First-principles data

At the PET-OMat-S (machine-learned potential) level, In3Al2N2Sb3 (space group Imm2) shows a formation energy of 0.07 eV/atom.